Calculated properties

| formula | case | method | remark | result |
|---|---|---|---|---|
| TiN (100), bare | reaction [CHO2]* + Mo(CO)6 → [CHO2]Mo(CO)5* + CO at a full inhibitor layer of HCOOH (bound by HCOOH → CHO2* + ½ H2; 5.6 per nm²), less one molecule per cell,, 1.78 nm² supercell | optB88-vdW//r2SCAN+rVV10 | not checked against measurements | final-state energy with products adsorbed, relative to reactants at infinite separation 0.19 eV; reaction energy between isolated reactants and isolated products 0.46 eV |
| dried amorphous SiO2, with strained, exposed Si and 1.4 free OH per nm² | reaction O-H* + Hf(NMe2)4 → O-Hf(NMe2)3* + HNMe2 (Hf(NMe2)4 = tetrakis(dimethylamido)hafnium) at a full inhibitor layer of aniline (bound by aniline → C6H6N* + H*; 1.4 per nm²), 1.45 nm² cell | rev-vdW-DF2//r2SCAN+rVV10 | not checked against measurements; one patch of a glass that a learned potential made; the slab has a lower form | final-state energy with products adsorbed, relative to reactants at infinite separation -1.47 eV; reaction energy between isolated reactants and isolated products -1.33 eV |
| aminated monoclinic HfO2(001), with 3.8 bridging NH2 and 3.8 bridging OH per nm² | reaction N-H* + Hf(NMe2)4 → N-Hf(NMe2)3* + HNMe2 (Hf(NMe2)4 = tetrakis(dimethylamido)hafnium), 1.06 nm² cell | ωB97M-V//r2SCAN+rVV10 | not checked against measurements; the slab has a lower form | final-state energy with products adsorbed, relative to reactants at infinite separation -1.90 eV; reaction energy between isolated reactants and isolated products -1.29 eV; ΔE_rxn (separated reactants → separated products, surface annealed) -1.56 eV; gaseous product desorption energy 0.60 eV |